## Y$_3$Ag$_2$In$_9$ [Immm]
r2SCAN meta-GGA results
unscreened intraband plasma energy: 3.74 eV
minimum unscreened ħω_p over polarizations: 2.95 eV
position of the lowest plasmon resonance: 11.75 eV
−ε$_1$/ε$_2$ at 633 nm: 0.21
opaque-surface solar absorptance α$_{sol}$: 36 %
T$_{lum}$ (film thickness 10 nm): 17 %

## Pd2Pt6In [C2/m]
r2SCAN meta-GGA results
unscreened intraband plasma energy: 6.11 eV
minimum unscreened ħω_p over polarizations: 5.39 eV
−ε$_1$/ε$_2$ at 633 nm: 0.79
opaque-surface solar absorptance α$_{sol}$: 25 %
T$_{lum}$ (film thickness 10 nm): 22 %
width of the hyperbolic region: 0.00 eV

## Rh$_3$PtB$_2$ [Pm]
r2SCAN meta-GGA results
unscreened intraband plasma energy: 4.46 eV
minimum unscreened ħω_p over polarizations: 3.74 eV
position of the lowest plasmon resonance: 17.17 eV
−ε$_1$/ε$_2$ at 633 nm: 0.18
opaque-surface solar absorptance α$_{sol}$: 39 %
T$_{lum}$ (film thickness 10 nm): 25 %

## Nb$_2$BeB [Amm2]
r2SCAN meta-GGA results
unscreened intraband plasma energy: 4.66 eV
minimum unscreened ħω_p over polarizations: 3.82 eV
position of the lowest plasmon resonance: 20.80 eV
opaque-surface solar absorptance α$_{sol}$: 46 %
T$_{lum}$ (film thickness 10 nm): 23 %
width of the hyperbolic region: 0.00 eV

## RhPd$_2$Zn$_3$ [P4/mmm]
r2SCAN meta-GGA results
unscreened intraband plasma energy: 5.54 eV
minimum unscreened ħω_p over polarizations: 5.30 eV
−ε$_1$/ε$_2$ at 633 nm: 0.34
opaque-surface solar absorptance α$_{sol}$: 39 %
T$_{lum}$ (film thickness 10 nm): 29 %
width of the hyperbolic region: 0.00 eV

## BaNi$_2$P$_2$ [I4/mmm]
r2SCAN meta-GGA results
unscreened intraband plasma energy: 4.96 eV
minimum unscreened ħω_p over polarizations: 3.11 eV
position of the lowest plasmon resonance: 13.09 eV
−ε$_1$/ε$_2$ at 633 nm: 0.12
opaque-surface solar absorptance α$_{sol}$: 47 %
T$_{lum}$ (film thickness 10 nm): 53 %

## Sc$_4$MgAgIn$_2$ [R$\bar{3}$m]
r2SCAN meta-GGA results
unscreened intraband plasma energy: 2.36 eV
position of the lowest plasmon resonance: 12.30 eV
−ε$_1$/ε$_2$ at 633 nm: 0.10
opaque-surface solar absorptance α$_{sol}$: 47 %
T$_{lum}$ (film thickness 10 nm): 29 %
width of the hyperbolic region: 0.00 eV

## Mg$_8$Ag$_2$Sn [C2/m]
r2SCAN meta-GGA results
unscreened intraband plasma energy: 5.32 eV
minimum unscreened ħω_p over polarizations: 4.88 eV
position of the lowest plasmon resonance: 10.79 eV
−ε$_1$/ε$_2$ at 633 nm: 1.3
opaque-surface solar absorptance α$_{sol}$: 20 %
T$_{lum}$ (film thickness 10 nm): 20 %

## Nb$_2$W$_3$Mo$_4$ [P$\bar{3}$m1]
r2SCAN meta-GGA results
unscreened intraband plasma energy: 6.38 eV
minimum unscreened ħω_p over polarizations: 6.30 eV
position of the lowest plasmon resonance: 10.88 eV
−ε$_1$/ε$_2$ at 633 nm: 0.08
opaque-surface solar absorptance α$_{sol}$: 35 %
T$_{lum}$ (film thickness 10 nm): 17 %

## Sr$_3$AuSn$_3$Bi$_2$ [P$\bar{6}$2m]
r2SCAN+rVV10 results
unscreened intraband plasma energy: 4.18 eV
minimum unscreened ħω_p over polarizations: 3.65 eV
position of the lowest plasmon resonance: 11.00 eV
opaque-surface solar absorptance α$_{sol}$: 43 %
T$_{lum}$ (film thickness 10 nm): 24 %
width of the hyperbolic region: 0.00 eV

## TaMoIr$_6$ [P4/mmm]
r2SCAN meta-GGA results
unscreened intraband plasma energy: 5.52 eV
opaque-surface solar absorptance α$_{sol}$: 36 %
T$_{lum}$ (film thickness 10 nm): 9 %
width of the hyperbolic region: 0.00 eV
mean imaginary dielectric constant ε₂ due to interband transitions at wavelengths of 800 to 2500 nm: 44

## Y2Ni2Pt [Immm]
r2SCAN meta-GGA results
unscreened intraband plasma energy: 3.68 eV
minimum unscreened ħω_p over polarizations: 3.19 eV
position of the lowest plasmon resonance: 11.58 eV
−ε$_1$/ε$_2$ at 633 nm: 0.03
opaque-surface solar absorptance α$_{sol}$: 42 %
T$_{lum}$ (film thickness 10 nm): 23 %

## Ca2Rh3PtSi4 [P-4m2]
r2SCAN meta-GGA results
unscreened intraband plasma energy: 4.14 eV
minimum unscreened ħω_p over polarizations: 2.95 eV
position of the lowest plasmon resonance: 17.79 eV
−ε$_1$/ε$_2$ at 633 nm: 0.90
opaque-surface solar absorptance α$_{sol}$: 36 %
T$_{lum}$ (film thickness 10 nm): 41 %

## B2 PdBe [Pm-3m]
r2SCAN meta-GGA results
unscreened intraband plasma energy: 7.30 eV
position of the lowest plasmon resonance: 15.68 eV
−ε$_1$/ε$_2$ at 633 nm: 0.73
opaque-surface solar absorptance α$_{sol}$: 32 %
T$_{lum}$ (film thickness 10 nm): 40 %
mean imaginary dielectric constant ε₂ due to interband transitions at wavelengths of 800 to 2500 nm: 18

## NiZn [C2/m]
r2SCAN meta-GGA results
unscreened intraband plasma energy: 5.71 eV
minimum unscreened ħω_p over polarizations: 5.19 eV
position of the lowest plasmon resonance: 13.40 eV
−ε$_1$/ε$_2$ at 633 nm: 0.33
opaque-surface solar absorptance α$_{sol}$: 39 %
T$_{lum}$ (film thickness 10 nm): 32 %

## SrScPt2Ga [I-4m2]
r2SCAN meta-GGA results
unscreened intraband plasma energy: 4.01 eV
minimum unscreened ħω_p over polarizations: 3.84 eV
position of the lowest plasmon resonance: 13.10 eV
opaque-surface solar absorptance α$_{sol}$: 48 %
T$_{lum}$ (film thickness 10 nm): 35 %
width of the hyperbolic region: 0.00 eV

## Ta$_7$Ir$_6$B$_8$ [P6/m]
r2SCAN meta-GGA results
unscreened intraband plasma energy: 3.11 eV
minimum unscreened ħω_p over polarizations: 2.06 eV
opaque-surface solar absorptance α$_{sol}$: 39 %
T$_{lum}$ (film thickness 10 nm): 19 %
width of the hyperbolic region: 0.00 eV
mean imaginary dielectric constant ε₂ due to interband transitions at wavelengths of 800 to 2500 nm: 49

## CsHgBr3 [Pm-3m]
r2SCAN+rVV10 results
unscreened intraband plasma energy: 1.40 eV
position of the lowest plasmon resonance: 0.60 eV
onset of interband transitions: 1.11 eV
transparency bandwidth above the plasmon resonance: 0.52 eV
opaque-surface solar absorptance α$_{sol}$: 84 %
T$_{lum}$ (film thickness 10 nm): 81 %

## Hf4N5 [I4/m]
r2SCAN meta-GGA results
unscreened intraband plasma energy: 3.74 eV
minimum unscreened ħω_p over polarizations: 3.58 eV
position of the lowest plasmon resonance: 1.58 eV
transparency bandwidth above the plasmon resonance: 0.76 eV
opaque-surface solar absorptance α$_{sol}$: 62 %
T$_{lum}$ (film thickness 10 nm): 78 %

## Hf$_3$Zr$_3$CuSb$_2$ [P$\bar{6}$2m]
r2SCAN meta-GGA results
unscreened intraband plasma energy: 2.89 eV
minimum unscreened ħω_p over polarizations: 1.85 eV
position of the lowest plasmon resonance: 17.57 eV
opaque-surface solar absorptance α$_{sol}$: 47 %
T$_{lum}$ (film thickness 10 nm): 24 %
width of the hyperbolic region: 0.00 eV

## ScRu$_6$As$_4$ [P$\bar{6}$m2]
r2SCAN meta-GGA results
unscreened intraband plasma energy: 2.78 eV
minimum unscreened ħω_p over polarizations: 1.94 eV
position of the lowest plasmon resonance: 22.52 eV
opaque-surface solar absorptance α$_{sol}$: 44 %
T$_{lum}$ (film thickness 10 nm): 18 %
width of the hyperbolic region: 0.07 eV

## WMn$_5$ [F$\bar{4}$3m]
r2SCAN meta-GGA results
unscreened intraband plasma energy: 2.57 eV
position of the lowest plasmon resonance: 10.51 eV
−ε$_1$/ε$_2$ at 633 nm: 0.01
opaque-surface solar absorptance α$_{sol}$: 37 %
T$_{lum}$ (film thickness 10 nm): 13 %
mean imaginary dielectric constant ε₂ due to interband transitions at wavelengths of 800 to 2500 nm: 53

## CaNi$_2$Si [P6$_3$/mmc]
r2SCAN meta-GGA results
unscreened intraband plasma energy: 5.58 eV
minimum unscreened ħω_p over polarizations: 2.67 eV
position of the lowest plasmon resonance: 4.29 eV
transparency bandwidth above the plasmon resonance: 0.00 eV
−ε$_1$/ε$_2$ at 633 nm: 0.26
opaque-surface solar absorptance α$_{sol}$: 40 %

## Hf$_4$NbIr$_3$ [I4/mmm]
r2SCAN meta-GGA results
unscreened intraband plasma energy: 3.23 eV
minimum unscreened ħω_p over polarizations: 2.65 eV
position of the lowest plasmon resonance: 15.56 eV
opaque-surface solar absorptance α$_{sol}$: 40 %
T$_{lum}$ (film thickness 10 nm): 16 %
width of the hyperbolic region: 0.00 eV